DFT results

PtPdGe2 (Pmn21), (100) surface, 7.3 Å film | PBE (remark: doubtful: it includes the strain energy of another functional's geometry) | surface energy σ 1.1 J/m^2
Cu2Al3 intermetallic (P-3m1), (10-10) face, 10.8 Å thin film | PBEsol (remark: doubtful: it includes the strain energy of another functional's geometry) | surface energy σ 1.6 J/m^2
cobalt nickel silicide (CoNi2Si6) (Immm), (001) face, 11.3 Å thin film | RPBE (remark: doubtful: it includes the strain energy of another functional's geometry) | surface energy σ 1.1 J/m^2
nickel thallium selenide (Ni2TlSe2) (I4/mmm), (101) face, 7.3 Å thin film | MACE-MPA-0 (machine-learned potential) | surface energy σ 0.2 J/m^2
tantalum tungsten molybdenum silicide (Ta2WMoSi8) (Cmm2), (010) face, 4.0 Å thin film | PET-OMat-S (machine-learned potential) | surface energy σ 2.1 J/m^2
CsCl-type ZnTi, (110) face, 6.6 Å thin film | LDA (remark: doubtful: it includes the strain energy of another functional's geometry) | surface energy σ 2.2 J/m^2
aluminum vanadium carbide (AlVC2) (P63mc), (10-10) face, 8.6 Å thin film | PBEsol | surface energy σ 1.8 J/m^2
hafnium titanium silicide (HfTiSi2) (Pmc21), (010) face, 5.1 Å thin film | PET-OMat-S (machine-learned potential) | surface energy σ 2.2 J/m^2
beta-Si3N4 (P63/m), (0001) surface, 7.3 Å film | MACE-MPA-0+D3(BJ) (machine-learned potential) | surface energy σ 3.1 J/m^2; vs observed: Si3N4 (phase not stated): mean surface energy 1.8 J/m² (clean powder surface)
LaRhSi3 (I4mm), (100) surface, 12.7 Å film | r2SCAN | surface energy σ 1.2 J/m^2
D019 SnTi3 (P63/mmc), (0001) face, 7.0 Å thin film | PW91 (remark: doubtful: it includes the strain energy of another functional's geometry) | surface energy σ 1.6 J/m^2
CoPt2Cu intermetallic (Pmmm), (110) face, 8.6 Å thin film | SevenNet-l3i5 (machine-learned potential) | surface energy σ 1.6 J/m^2
Al2CS (P3m1), (11-20) surface, 6.9 Å film | PBE (remark: doubtful: it includes the strain energy of another functional's geometry) | surface energy σ 1.1 J/m^2
AlGa2NP2 (P3m1), (11-20) face, 5.5 Å thin film | MACE-MPA-0 (machine-learned potential) | surface energy σ 0.7 J/m^2
δ-HfN, (110) face, 4.8 Å thin film | MACE-MPA-0 (machine-learned potential) | surface energy σ 2.5 J/m^2
Pb2SSe (P4/nmm), (100) surface, 4.2 Å film | PBEsol | surface energy σ 0.3 J/m^2
Mg2NiZnSn2 intermetallic (R3m), (11-20) face, 6.5 Å thin film | LDA (remark: doubtful: it includes the strain energy of another functional's geometry) | surface energy σ 1.2 J/m^2
hcp Ni, (0001) face, 10.0 Å thin film | PET-OMat-S (machine-learned potential) | surface energy σ 2.0 J/m^2; vs observed: Ni (Fm-3m): mean surface energy 2.3 J/m²
FeCo4 intermetallic (Immm), (001) face, 12.6 Å thin film | PET-OMat-S (machine-learned potential) | surface energy σ 2.4 J/m^2
Co2W2CSe (Pmn21), (100) face, 7.6 Å thin film | PBEsol | surface energy σ 1.6 J/m^2
PtNiTe2 (P-3m1), (10-10) surface, 10.8 Å film | MACE-MPA-0 (machine-learned potential) | surface energy σ 0.3 J/m^2
HgZn3S4 (P3m1), (11-20) surface, 3.9 Å film | PET-OMAD-S (machine-learned potential) | surface energy σ 0.3 J/m^2
HfZrCN (R3m), (11-20) surface, 6.5 Å film | r2SCAN (remark: doubtful: it includes the strain energy of another functional's geometry) | surface energy σ 3.3 J/m^2
alpha-MnTe, (10-10) face, 3.7 Å thin film | PBE (remark: not the ground state) | surface energy σ 0.4 J/m^2
Nb2WMo2 intermetallic (R-3m), (0001) face, 9.2 Å thin film | PET-MAD-S 1.6 (machine-learned potential) | surface energy σ 3.2 J/m^2
Sn3SSe2 (P-3m1), (10-10) face, 3.6 Å thin film | PBEsol | surface energy σ 0.5 J/m^2
Mo3TiC2N2 (P-3m1), (11-20) face, 5.7 Å thin film | MACE-MPA-0 (machine-learned potential) | surface energy σ 2.1 J/m^2
Hf2ReZn intermetallic (Fm-3m), (110) face, 9.2 Å thin film | PBEsol | surface energy σ 2.1 J/m^2
vanadium chromium hydride (VCrH) (Cm), (010) face, 5.8 Å thin film | MACE-MPA-0 (machine-learned potential) | surface energy σ 2.7 J/m^2
Al4P3As (Cm), (010) face, 9.8 Å thin film | PBE | surface energy σ 0.8 J/m^2
zincblende HgSe (F-43m), (110) face, 6.7 Å thin film | Stillinger-Weber (force field) | surface energy σ 0.5 J/m^2
Ni2CuSn intermetallic (Ama2), (100) face, 6.4 Å thin film | PET-OMat-S (machine-learned potential) | surface energy σ 1.2 J/m^2